{"compound": "Rb4KH5", "space_group": "R-3m", "method": "GGA-PBEsol", "wavenumber of the lowest-lying optical phonon at the Brillouin zone centre (negative if imaginary) [cm^-1]": 33.87, "relative permittivity εr (electronic contribution, averaged over directions)": 2.943, "mean long-wavelength refractive index": 1.715, "birefringence Δn (ne − no)": 0.002}
{"compound": "Zr2VAl3", "space_group": "R-3m, No. 166", "system": "uniaxial [0001] strain of +2.4%, laterally clamped", "method": "HSE", "wavenumber of the lowest-lying optical phonon at the Brillouin zone centre (negative if imaginary) [cm^-1]": 135.1}